First-principles data

At the DFT-r2SCAN level, an In atom (bonded to 5 O at 2.05 to 2.18 Å) in amorphous InGaZnO4 (cooled at 3 K/ps) (defect-free, quenched sample 3) (remark: such values missed their lab check, which had only other elements; a learned potential made the glass) shows a nuclear quadrupole interaction constant C_Q(¹¹⁵In) of 148 MHz and a quadrupolar asymmetry parameter η_Q of 0.45.

According to RPBE//rev-vdW-DF2, the reaction Pt(CH3)2(cod)* → Pt(CH3)2* + cod* on Si-terminated PtSi(011) (axes b < a < c) (cod: 1,5-cyclooctadiene) (remark: this method puts whole depositions too far uphill; a pose with a barely broken bond is lower) has a reaction energy relative to isolated adsorbed species, without coadsorbate interactions of -1.72 eV.

At the DLPNO-CCSD(T)/CBS//B3LYP-D4 plus ωB97M-V/SMD solvation level, the aqueous GeH₃-H + OH⁻ reaction (Ge-H bond broken) (3 extra explicit H2O, [etchant] = 1 M, associative pathway) (remark: this method missed its lab check; no saddle was found, so a constrained structure stands in for it) shows a ΔG‡(TS2) with respect to the separated reactants for Ge–H bond scission at 25 °C of 128.8 kJ mol⁻¹.

According to PBEsol on HSE06 geometries, substitutional iron on the silicon site (Fe_{Si}) in low quartz (silica) (charge 0, spin 2, about C2 symmetry, nucleus: O with 1 Si at 1.62 Å and 1 Fe at 1.76 Å, 1.76 Å from the atom with the most spin, mean of 2 alike) has an isotropic hyperfine parameter a for ¹⁷O of -15.1 MHz, an anisotropic ¹⁷O hyperfine coupling constant b (A∥ = a + 2b) of -3.70 MHz, a ¹⁷O quadrupole coupling constant of -4.09 MHz and a net spin within the atom's Voronoi cell of 0.194 electrons.

According to r2SCAN+rVV10, interstitial ruthenium (Ruᵢ) in alpha-germanium selenide (Pnma, No. 62) has a shortest Ru–Ge bond length, q = +2 of 2.35 Å, a shortest Ru–Ge bond length, q = 0 of 2.38 Å, a shortest Ru–Ge bond length, q = -1 of 2.36 Å and a shortest Ru–Ge bond length, q = -2 of 2.35 Å.

According to r2SCAN ΔSCF on r2SCAN+rVV10 geometries, a C atom (bonded to 2 H, O and C; one of 4 alike) of intact adsorbed Hf(OEt)4 on hydroxylated α-Al₂O₃ (0001) facet with bridge-bonded OH at a surface concentration of 15.3/nm² (at a coverage of 0.73/nm²) (remark: not checked against measurements) has a core-level C 1s binding-energy shift (relative to C bonded to 2 H, O and C in gaseous Hf(OEt)4) of -0.87 eV, an initial-state part of the C 1s shift (relative to C bonded to 2 H, O and C in gaseous Hf(OEt)4) of -0.01 eV and a final-state (screening) part of the C 1s shift (relative to C bonded to 2 H, O and C in gaseous Hf(OEt)4) of -0.86 eV.

According to HSE06 on r2SCAN+rVV10 geometries, an m-ZrO₂ (001) slab in vacuum (P21/c, 6 cation layers) (double-sided H₂O adsorption, 1 per side per 27 Å² cell) (remark: not checked against measurements; sensitive to the arrangement of H; the k-mesh can miss a band edge) has an E_vac − E_VBM averaged over both surfaces of 7.83 eV, an EA (average of both surfaces) of 2.49 eV and a theoretical energy gap (counting any surface states) of 5.34 eV.

At the B2GP-PLYP-D3(BJ)//ωB97X-D3(BJ) level, the gas-phase dissociative ionization e⁻ + MnBr(CO)4 → MnBr(CO)3⁺ + CO + 2 e⁻ (remark: not checked against measurements) shows a thermochemical onset at 0 K of 8.96 eV.

At the optB88-vdW//rev-vdW-DF2 level, the reaction Ir(EtCp)(chd)* → Ir(cyclo[C(CHCH3)CHCHCHCH])(chd)* + H* on Ir(211) (chd: 1,3-cyclohexadiene) (remark: this method puts whole depositions too far uphill) shows a reaction energy relative to isolated adsorbed species, without coadsorbate interactions of -1.23 eV.

At the RPBE + a wind-force scattering model level, the W solute–vacancy exchange jump into a neighboring Ag site of Ag (silver) (Fm3̄m, No. 225) (jump vector (0, 0.5, 0.5) in fractional coordinates, jump length 2.9 Å) (remark: the same calculation in r2SCAN missed its lab check; the functionals differ widely; not relaxed in its magnetic state) shows an electron-wind coefficient K = Z*_wind ρ for current along the jump (negative for a push along the electron flow) of -605 μΩ·cm.

At the LAK level, B2 NiAl (Pm-3m) (r2SCAN structure) shows a Sharvin conductance per unit area through the (001) plane of 0.979 ×10¹⁵ S/m², a Sharvin conductance per unit area through the (110) plane of 1.03 ×10¹⁵ S/m² and a Sharvin conductance per unit area through the (111) plane of 1.08 ×10¹⁵ S/m².

At the a collision-limit estimate on ωB97M-V//PBE0-D3(BJ) level, the gas-phase reaction SiF3(StBu) → SiF3 + StBu (remark: not checked against measurements) shows an upper bound on log10(k∞/s⁻¹) at 200 °C of -25.1, an upper bound on log10(k∞/s⁻¹) at 300 °C of -17.3 and an upper bound on log10(k∞/s⁻¹) at 400 °C of -11.9.